Computed values

DFT (PBE) gives rhombohedral ordered Si0.5Ge0.5 (R-3m) a lowest zone-center optical phonon frequency (negative if imaginary) of 76.84 cm^-1.